Task: estimate the PET-OMAD-S (machine-learned potential) result for LaY5Ta2O14 in P1 (close pair) (remark: doubtful: the cells may differ in a second way, such as a distortion that only some of them made, so their differences needn't come from the stated change).
Answer: energy of the pair relative to the two isolated defects 0.327 eV

Task: estimate the PBEsol result for CrFe$_{8}$Ge$_{3}$ in P$\bar{1}$ (intermediate defect pair) (remark: doubtful: the cell, or its vacuum, may be too small for this result).
Answer: energy of the pair relative to the two isolated defects -0.114 eV

Q: What does HSE06 give for N$_{15}$OPd$_{8}$ in R$\bar{3}$ (dopants on nearby sites) (remark: doubtful: it includes the strain energy of another functional's geometry)?
A: The energy of the pair relative to the two isolated defects is -0.551 eV.

Q: What does r²SCAN give for Na$_{2}$Pb$_{25}$Se$_{27}$ in Immm (dopants on nearby sites) (remark: doubtful)?
A: The energy of the pair relative to the two isolated defects is 0.486 eV.

Q: What does rVV10 give for VIn7Se8 in P-6m2 (close pair)?
A: The energy of the pair relative to the two isolated defects is 0.621 eV.

Task: estimate the r2SCANh result for Al$_{7}$GeIn$_{4}$P$_{12}$ in P1 (dopants on nearby sites) (remark: doubtful: it includes the strain energy of another functional's geometry).
Answer: energy of the pair relative to the two isolated defects -0.326 eV

Task: estimate the HSE06 result for Au$_{4}$GaPt$_{2}$Sn$_{5}$ in P1 (intermediate defect pair) (remark: doubtful: it includes the strain energy of another functional's geometry).
Answer: energy of the pair relative to the two isolated defects 0.048 eV

Task: estimate the HSE06 result for Al$_{9}$As$_{2}$Ga$_{6}$P$_{10}$Sb$_{3}$ in C2 (dopants on nearby sites) (remark: doubtful: the reference from which the result counts may be unsound).
Answer: energy of the pair relative to the two isolated defects 0.051 eV

Q: What does r²SCAN give for Sb$_{7}$Y in Pm (well-separated dopants)?
A: The energy of the pair relative to the two isolated defects is -0.394 eV.

Task: estimate the HISS result for Ag$_{10}$CuPd$_{7}$ in Cm (intermediate defect pair) (remark: doubtful: it includes the strain energy of another functional's geometry).
Answer: energy of the pair relative to the two isolated defects 0.107 eV

Task: estimate the PBEsol result for Cu$_{7}$FeIn$_{2}$Mg$_{2}$ in P2$_{1}$ (intermediate defect pair) (remark: doubtful).
Answer: energy of the pair relative to the two isolated defects -0.076 eV

Task: estimate the PET-OMat-S (machine-learned potential) result for Nb4TaIr11 in Ama2 (far pair).
Answer: energy of the pair relative to the two isolated defects 0.081 eV

Task: estimate the MS0 result for Nb7ReRh8 in Fmmm (close pair) (remark: doubtful: it includes the strain energy of another functional's geometry).
Answer: energy of the pair relative to the two isolated defects 0.450 eV

Q: What does r²SCAN give for In6Ga2P2As5Te in Cm (close pair) (remark: doubtful)?
A: The energy of the pair relative to the two isolated defects is 0.330 eV.

Task: estimate the r²SCAN result for CNb$_{4}$O$_{8}$Sr$_{2}$Ta in Imma (dopants on nearby sites) (remark: doubtful).
Answer: energy of the pair relative to the two isolated defects 1.513 eV

Task: estimate the r²SCAN result for Ni$_{2}$Pd$_{2}$ScY$_{11}$ in P1 (intermediate defect pair).
Answer: energy of the pair relative to the two isolated defects -0.087 eV

Task: estimate the vdW-DF3-opt1 result for Sr3Sn12P2Se13 in P1 (far pair) (remark: doubtful: the reference from which the result counts may be unsound).
Answer: energy of the pair relative to the two isolated defects 0.000 eV

Task: estimate the HSE06 result for Cd$_{7}$MgSe$_{4}$Te$_{4}$ in P3m1 (well-separated dopants) (remark: doubtful: the cells may differ in a second way, such as a distortion that only some of them made, so their differences needn't come from the stated change).
Answer: energy of the pair relative to the two isolated defects -0.207 eV

Q: What does HSE06 give for Al$_{4}$C$_{4}$SiV$_{7}$ in C2/m (dopants on nearby sites) (remark: doubtful: it includes the strain energy of another functional's geometry)?
A: The energy of the pair relative to the two isolated defects is -0.066 eV.

Q: What does r2SCAN+SOC give for Rh$_{6}$TaTi$_{9}$ in Cm (well-separated dopants) (remark: doubtful: it includes the strain energy of another functional's geometry)?
A: The energy of the pair relative to the two isolated defects is -0.659 eV.

Task: estimate the r2SCANh result for In$_{4}$NO$_{7}$Sr$_{2}$ in P1 (dopants on nearby sites) (remark: doubtful: it includes the strain energy of another functional's geometry).
Answer: energy of the pair relative to the two isolated defects -0.007 eV

Task: estimate the SevenNet-0 (machine-learned potential) result for Cr$_{7}$MoTa$_{4}$ in P2/m (well-separated dopants).
Answer: energy of the pair relative to the two isolated defects 0.027 eV

Q: What does PBEsol give for IPt$_{6}$Te$_{7}$ in Cm (dopants on nearby sites) (remark: doubtful: the reference from which the result counts may be unsound)?
A: The energy of the pair relative to the two isolated defects is -0.032 eV.

Task: estimate the PET-MAD-S 1.6 (machine-learned potential) result for As$_{7}$Ge$_{4}$SiZn$_{4}$ in P1 (intermediate defect pair).
Answer: energy of the pair relative to the two isolated defects 0.087 eV

Task: estimate the CHGNet 0.3.0 (machine-learned potential) result for Y4Hf4Zn7Cd in C2/m (far pair).
Answer: energy of the pair relative to the two isolated defects 0.000 eV

Task: estimate the r²SCAN result for Al$_{9}$Ga$_{13}$In$_{2}$N$_{15}$P$_{9}$ in P31m (dopants on nearby sites) (remark: doubtful: the cells may differ in a second way, such as a distortion that only some of them made, so their differences needn't come from the stated change).
Answer: energy of the pair relative to the two isolated defects -0.084 eV

Task: estimate the r2SCAN+rVV10 result for Co$_{7}$FeTi$_{8}$ in I4/mmm (dopants on nearby sites) (remark: doubtful: it includes the strain energy of another functional's geometry).
Answer: energy of the pair relative to the two isolated defects 0.014 eV

Q: What does optPBE-vdW give for Sc2Co7NiAl2 in Pm (far pair) (remark: doubtful: it includes the strain energy of another functional's geometry)?
A: The energy of the pair relative to the two isolated defects is -0.019 eV.

Task: estimate the r²SCAN result for BrMo$_{6}$S$_{7}$ in P1 (dopants on nearby sites).
Answer: energy of the pair relative to the two isolated defects 0.522 eV

Task: estimate the PBEsol result for BS$_{9}$Zn$_{8}$ in R3m (well-separated dopants) (remark: doubtful).
Answer: energy of the pair relative to the two isolated defects -0.277 eV

Task: estimate the HSE06 result for Al$_{7}$Ir$_{4}$PbTa$_{4}$ in C2/m (well-separated dopants) (remark: doubtful: it includes the strain energy of another functional's geometry).
Answer: energy of the pair relative to the two isolated defects 0.008 eV

Task: estimate the HSE06 result for Ag$_{2}$Ir$_{13}$Ta$_{12}$ in Cm (dopants on nearby sites) (remark: doubtful: it includes the strain energy of another functional's geometry).
Answer: energy of the pair relative to the two isolated defects -0.244 eV